Computed values

Formula & Symmetry & Method & Result \\
\hline
Zr4Ga3Al & Pmm2 & r²SCAN & resistivity times mean free path along worst axis 31.1 ×10⁻¹⁶ Ω m² \\
K4Mg3VF12 & Im-3m & r2SCAN+U & bulk over shear modulus 1.65; longitudinal sound speed 6.59 km/s; transverse sound speed 3.82 km/s; mean sound speed 4.24 km/s; Debye temperature 537 K; minimum lattice thermal conductivity 1.4 W/(m K) \\
Pd₅Pt intermetallic & #12 & r²SCAN & magnetic moment 0.40 μB/atom \\
BaTcO₄ (barium technetium oxide) & #88 & r²SCAN & nearest neighbours (Tc–O) 1.77 Å; nearest neighbours (Ba–O) 2.75 Å \\
W₄Cr₂Al₃C₃ (tungsten chromium aluminum carbide) & #15 & r²SCAN & nearest neighbours (Cr–C) 2.08 Å; nearest neighbours (W–C) 2.08 Å; nearest neighbours (Cr–Al) 2.72 Å \\
CaAu₄Zn₂Al intermetallic & #166 & r²SCAN & field gradient Vzz (Ca) 0.08 ×10²¹ V/m²; field gradient's asymmetry (Ca) 0.00; quadrupole coupling size (Ca) 0.082 MHz; highest NQR line (Ca) 0.018 MHz; field gradient Vzz (Zn) 4.47 ×10²¹ V/m²; field gradient's asymmetry (Zn) 0.00 \\
Fr₂LiAlP₂ (francium lithium aluminum phosphide) & #72 & r2SCAN+SOC & valence spin splitting 0.00 meV; valence spin splitting coefficient α 0.00 eV Å; conduction spin splitting 0.00 meV; conduction spin splitting coefficient α 0.00 eV Å \\
Pt₂AuB (platinum gold boride) & #166 & r²SCAN & reflectance (450 nm) 46 %; reflectance (550 nm) 54 %; reflectance (633 nm) 57 %; reflectance (650 nm) 57 % \\